Task: estimate the HSE12 result for Ba3Ca3AsP5 [R3, #146].
Answer: hole effective mass m_h* harmonically averaged over directions 0.705 mₑ and ΔE_mix vs. P-6m2 BaCaAs2 and P-6m2 BaCaP2 3.726 meV atom⁻¹

Q: What does optB88-vdW give for SrRhBi [P2_1/m, #11] (remark: doubtful: it includes the strain energy of another functional's geometry)?
A: The formation energy per atom is -0.55 eV/atom.

Q: What does HSE06 hybrid DFT give for the Ca_Y^{0} defect in Ba2CaYTe4 [P2/m, #10] (32-site supercell)?
A: The near-Fermi-level density of states (DOS, window half-width ≈ 0.4 eV) is 0.249 states/eV per atom.

Task: estimate the DFT (PBEsol) result for the Cd_W defect in hP12-WB2 (substitution level 1/16).
Answer: substitutional energy 4.20 eV

Q: What does mBEEF give for the Vac_Ti^{0} defect in TiPtTe4 [P-3m1, #164] (24-site supercell)?
A: The near-Fermi-level density of states (DOS, window half-width ≈ 0.4 eV) is 0.408 states/eV per atom.

Task: estimate the DFT (PBEsol) result for the Ti_Hf^{0} defect in Hf2TiSi2 [P4/mbm, #127] (30-site supercell, all Δμ = 0 relative to the elemental phases).
Answer: energy of formation 0.22 eV

Task: estimate the DFT-LDA result for the Vac_Bi^{0} defect in AuNiBi2 [P-3m1, #164] (36-site supercell) (remark: doubtful).
Answer: near-Fermi-level density of states (DOS, window half-width ≈ 0.4 eV) 0.519 states/eV per atom

Task: estimate the r²SCAN+D3(BJ)-ATM result for the (101) face of SrCa3Zn2 [P4/mmm, #123] (14.3-Å-thick slab) (remark: doubtful).
Answer: near-Fermi-level density of states (DOS, window half-width ≈ 0.2 eV) 0.961 states/eV per atom